orthorhombic Pca2_1 HfO2 with Al and Gd on 6.25% and 6.25% of the cation sites and compensating V_O on 3.12% of the O sites, stress-free, one quasi-random Hf28Al2Gd2O62 cell, uniform polarization reversal with the polar and spacer layers swapping roles by r2SCAN+rVV10 (remark: not checked against measurements; the polar phase is strongly distorted) => switching barrier 36.5 meV per formula unit, energy of the reversed state relative to the start, with the dopants left in place 28.5 meV per formula unit, spontaneous polarization (half the charge switched along c) 33.1 μC/cm²
polar o-ZrO2 co-doped on the cation sublattice with Zn (6.25%) and Mo (6.25%), stress-free, one quasi-random Zr28Zn2Mo2O64 cell, lowest unconstrained path found for polarization reversal in 32 formula units by r2SCAN (remark: not checked against measurements; the saddle is unconfirmed; its saddle is one of uniform reversal) => switching barrier 3.1 meV per formula unit